With r²SCAN+D3(BJ), we obtain for rhombohedral CB4Cl6O in R3m (at a pressure of 1.5 GPa) an effective mass of electrons of 2.75 m₀.

With PBEsol, we obtain for trirutile-type magnesium tantalate (-3% [110] uniaxial strain) an effective mass of electrons of 1.32 m₀.

Calculations on rhombohedral CaB2GeO6 in R-3 with r2SCAN yield an effective mass of electrons of 1.31 m₀.

Calculations on triclinic C6H12N2S4 in P-1 (at a pressure of 4 GPa) with TASK yield an effective mass of electrons of 0.43 m₀.

Calculations on trigonal La2CCl2 in P-3m1 with mBEEF yield an effective mass of electrons of 0.69 m₀.

With r2SCAN, we obtain for Cd2Zn4S5Te in P3 an effective mass of electrons of 0.17 m₀.

With r²SCAN+D3(BJ), we obtain for triclinic C6H16B2Cl4N2 in P-1 an effective mass of electrons of 1.09 m₀.

With r²SCAN+D3(BJ), we obtain for triclinic C8H6N2O2S4 in P-1 an effective mass of electrons of 0.99 m₀.